DFT results

[DFT-r2SCAN] HfO2 (Pca21), N on O's site next to Y on Hf's site, charge +2, at a 3-fold site of O, C1 symmetry, local vibrational mode: the only one (remark: its lab check passed, but had no case like this): ω_harm = 937 cm⁻¹, harmonic vibrational frequency with the defect's ¹⁴N replaced by ¹⁵N = 916 cm⁻¹
[r²SCAN+rVV10] α-cristobalite SiO2(101) surface with 4.9 NH2 groups per nm², etch step (*O)3Si(NH2) + H2O(g) → (*O)3Si(OH) + NH3(g) (H2O replacing NH2), 1.63 nm² cell (remark: the surface is metastable, as it has a lower form): equilibrium length of the product's new Si-O bond = 1.62 Å